[r2SCAN] Ti2TaMo2(0001) (R-3m), slab thickness = 4.6 Å: density of states N(E) averaged over approximately E_F ± 0.2 eV = 0.986 states/eV per atom
[r2SCAN+D4] In2GaTe2Se(100) (I4mm), slab thickness = 4.2 Å: density of states N(E) averaged over approximately E_F ± 0.2 eV = 0.440 states/eV per atom
[LDA] MgYAl, (10-10)-oriented film, ~9 Å thick, outermost Y replaced by Lu: density of states N(E) averaged over approximately E_F ± 0.2 eV = 1.098 states/eV per atom
[r2SCAN+D3(BJ)+SOC] Ca2Ir2GaAl (C2/c), (001) surface, 6.2 Å film: density of states N(E) averaged over approximately E_F ± 0.2 eV = 0.478 states/eV per atom
[BLYP] Y2TeS (R3m), (11-20) surface, 9.9 Å film: density of states N(E) averaged over approximately E_F ± 0.2 eV = 0.704 states/eV per atom
[HSE06] ZrTi3Nb3(010) (P2_1/m), slab thickness = 11.8 Å: density of states N(E) averaged over approximately E_F ± 0.2 eV = 1.036 states/eV per atom
[HSE06] CaPtGe(001) (P2_1/c), slab thickness = 7.0 Å: density of states N(E) averaged over approximately E_F ± 0.2 eV = 0.448 states/eV per atom
[r2SCAN] CaZnPb, (10-10)-oriented film, ~12 Å thick, outermost Zn replaced by In: density of states N(E) averaged over approximately E_F ± 0.2 eV = 0.480 states/eV per atom
[vdW-DF3-opt1] Ir2Ni(001) (I4/mmm), slab thickness = 21.6 Å: density of states N(E) averaged over approximately E_F ± 0.2 eV = 1.416 states/eV per atom
[HSEsol] MoCo5 (P-62m): density of states N(E) averaged over approximately E_F ± 0.2 eV = 0.496 states/eV per atom, DOS spin polarization near E_F = -2.40 %, maximum atom-resolved spin moment = 1.958 μB
[WC] TiCo3 (I4/mmm), (100) surface, 7.1 Å film (remark: doubtful): density of states N(E) averaged over approximately E_F ± 0.2 eV = 1.352 states/eV per atom, DOS spin polarization near E_F = -58.55 %, maximum atom-resolved spin moment = 1.615 μB
[LDA] MoNiB2 (P2_1/m): density of states N(E) averaged over approximately E_F ± 0.2 eV = 0.259 states/eV per atom